Calculated properties

1. Mo3Ge contact on Ge (110): r2SCAN interface energy 1.35 J/m²
2. Ta5Si3 contact on Si (001), with W segregated at the interface: r2SCAN interface energy 1.52 J/m²
3. ScRu contact on SiGe (110): r2SCAN interface energy -1.18 J/m²
4. LaSi contact on AlGaAs2 (110): r2SCAN interface energy -0.61 J/m²
5. NiP on ZnO(0001): r2SCAN interface energy 1.09 J/m²
6. ScNiSi contact on F-terminated diamond (111): r2SCAN interface energy -5.59 J/m²
7. YGa2 contact on AlSb (110): r2SCAN interface energy 0.44 J/m²
8. RhSi on AlP(001): r2SCAN interface energy 1.40 J/m²
9. La3Sn7 on Si(001): r2SCAN interface energy 0.62 J/m²
10. Zr5Ge3 contact on 4H-SiC (000-1): r2SCAN interface energy 1.80 J/m²
11. YZn3 contact on 4H-SiC (0001): r2SCAN interface energy 1.67 J/m²
12. TiRu on c-BN(001): r2SCAN interface energy 4.03 J/m²
13. Zr2Ga contact on BeTe (110): r2SCAN interface energy 0.36 J/m²
14. Mg contact on α-Ga2O3 (0001): r2SCAN interface energy -5.17 J/m²
15. ScNi2Ga contact on α-Ga2O3 (0001): r2SCAN interface energy -1.68 J/m²
16. Mo2S3 contact on AlGaN2 (10-10): r2SCAN interface energy 1.73 J/m²
17. Ta2Si contact on AlGaN2 (000-1): r2SCAN interface energy 1.60 J/m²
18. YNi5 contact on AlN (0001): r2SCAN interface energy 1.65 J/m²
19. MgEr contact on Ge (111): r2SCAN interface energy -1.36 J/m²
20. VB contact on Si (110): r2SCAN interface energy 1.52 J/m²
21. CoPt3 on ZnO(0001): r2SCAN interface energy 1.51 J/m²
22. Pt3Zn on Ga2AsP(110): r2SCAN interface energy 0.09 J/m²
23. Ta5B6 contact on AlN (10-10): r2SCAN interface energy 2.89 J/m²
24. TiP contact on Ge (110): r2SCAN interface energy 1.47 J/m²